We ran r2SCANh on NbSbO5 (space group No. 9) and found that its calculated minimum direct band gap is 3.384 eV.

We ran DFT (PBEsol) on AlIn3Sc3N7 (space group No. 8) ((001) plane strained biaxially by +1%) and found that its calculated minimum direct band gap is 1.347 eV.